DFT results

Within BLYP, a neutral missing titanium atom (site 2 of 4) in NbTi3C2N2 (space group #6) (32-atom cell, from the pure elements) (remark: doubtful: it includes the strain energy of another functional's geometry) is found to have a formation energy of 3.57 eV. Within LAK, Bi2Hf2CdMg (space group #63) is found to have a calculated band gap of 0.00 eV.